Simulation summary

crystal  space group  functional  remark  theoretical least direct gap [eV]
monoclinic PrB₃O₆  C2/c  HSE  4f levels left out  7.46